Simulation summary

Al on the Si site at the coincidence interface between tetragonal WSi2(110) and N-terminated TiN(111), one solute atom per 0.71 nm², matched at 4:9 surface cells, rotated by 0.2°, TiN strained by 1.2% and 0.4% by DFT (r2SCAN) (remark: not checked against measurements; an idealized interface, with no sites tried inside the TiN; may not be fully relaxed; the fracture surfaces are metastable) → free-surface segregation energy from a substitutional site in bulk WSi2 (negative if bound) (solute on the TiN fracture surface) -0.63 eV